5-atom Re cluster on the bare TaC(100) surface, lowest form found, unreacted with the surface
functional: r2SCAN+rVV10
remark: this method missed its lab check
binding energy per atom against isolated adatoms (positive if bound): 1.95 eV
energy to detach one atom as an isolated adatom: 2.28 eV
energy per atom relative to the bulk metal: 1.69 eV
binding energy per atom against free atoms (positive if bound): 6.27 eV
energy to split into adsorbed clusters of 3 and 2 atoms: 3.64 eV

a 4-atom Bi cluster on bare Si(100), with buckled dimers (p(2×2)), lowest form found, unreacted with the surface
functional: DFT-PBEsol
remark: the same calculation in r2SCAN+rVV10 missed its lab check
binding energy per atom against isolated adatoms (positive if bound): 0.64 eV
energy to detach one atom as an isolated adatom: 0.70 eV
binding energy per atom against free atoms (positive if bound): 3.52 eV
energy to split into adsorbed clusters of 2 and 2 atoms: -0.74 eV